DFT results

With r²SCAN+rVV10, we obtain for the etch step SF6(g) → 2 F (each on 1 Ti) + SF4 (on 1 Ti), where the SF4 is held only through its F, with no bond from its S to the surface (SF6 breaking its S-F bond) on bare TiC(100) (1.21 nm² cell) a Bader charge on the reacting Ti atom in the transition state of 1.83 e, a Bader charge on the reacting S atom in the transition state of 3.46 e and a Bader charge on the reacting F atom in the transition state of -0.62 e.

Calculations on the etch step *TiCl + HCl(g) → *TiCl-Cl + H (on 1 O) (HCl splitting its H-Cl bond; once the site has reacted with 1 HCl) on adsorbate-free, TiO2-terminated (001) slab of tetragonal SrTiO3 (surface area of 1.21 nm² per cell) with r²SCAN+rVV10 (remark: the saddle covers only a later part of the step; the saddle may be that of another motion) yield a Bader charge on the reacting Ti atom in the transition state of 2.27 e, a Bader charge on the reacting O atom in the transition state of -1.25 e, a Bader charge on the reacting Cl atom in the transition state of -0.28 e and a Bader charge on the reacting H atom in the transition state of 0.32 e.

With r²SCAN+rVV10, we obtain for the reaction ZrCl4 → ZrCl3* + Cl* (dissociative adsorption) on bare anatase TiO2(101) (1.16 nm² cell) (remark: charges from the smooth valence density) a net Bader charge of the reacting Ti at the TS of 2.32 e, a net Bader charge of the reacting O at the TS of -1.23 e, a net Bader charge of the reacting Zr at the TS of 2.45 e and a net Bader charge of the reacting Cl at the TS of -0.60 e.